LiGaO2 in No. 8 by r²SCAN → splitting between the top two valence bands at the VBM 0.79 eV, closest approach in energy of the top valence band to the next lower band around the VBM 0.67 eV, splitting between the spin-up and spin-down valence band maxima 0.00 eV
Ca2H2O in No. 164 by a calculation of effective masses (r2SCAN on HSE06's structure, without spin-orbit coupling) → splitting between the top two valence bands at the VBM 2.13 eV
SiP2O7 in No. 176 by a calculation of effective masses (r2SCAN on HSE06's structure, without spin-orbit coupling) → splitting between the top two valence bands at the VBM 0.00 eV